Simulation summary

[r2SCAN meta-GGA] L21 Co2FeAl, dilute limit of As doping (remark: it replaces Al): heat of solution at saturation = -0.13 eV, change of volume = 1.9 Å³ per solute atom
[r2SCAN meta-GGA] Co3S4 (Fd-3m), (100) surface, ending in half a plane of Co over 2 S: work function = 5.38 eV
[r2SCAN+rVV10] Ru2TeSe3 (Pm): layer thickness between outermost nuclei = 3.30 Å, layer strain when freed = -1.1 %, layer spacing in the crystal = 5.85 Å, shortest contact between layers = 3.34 Å
[r2SCAN meta-GGA] MgHfRhIr(100) (F-43m), top layer MgHf, then RhIr: work function = 3.79 eV
[r2SCAN meta-GGA] MoAl12(211) (Im-3), top layer a half-occupied layer of Al, then Al: surface energy = 1.29 J/m2
[r2SCAN+rVV10 with HSE06 band edges] Cd3ZnTe4 (I-42m), interstitial Te, in the growth that favours it most: formation energy with Fermi level at valence band top (charge +2) = 1.63 eV, formation energy with Fermi level at valence band top (charge +1) = 1.47 eV, formation energy with Fermi level at valence band top (charge 0) = 1.78 eV, formation energy with Fermi level at valence band top (charge -1) = 4.48 eV, formation energy with Fermi level at valence band top (charge -2) = 6.07 eV
[HSE06 hybrid DFT] Cu2O (Pn-3m), Mg–vacancy complex (Mg_Cu–V_O) (remark: Mg_Cu–v_O(+1) has rearranged away from the named sites; Mg_Cu–v_O(0) has rearranged away from the named sites): transition level above valence band (+1/0) = 1.42 eV, transition level below conduction band (+1/0) = 0.61 eV
[r2SCAN+rVV10 with HSE06 band edges] InSiTe3 (P-31m), Se atom occupying a Te lattice site, in the growth regime where the defect forms most readily: formation energy with Fermi level in mid gap = 0.08 eV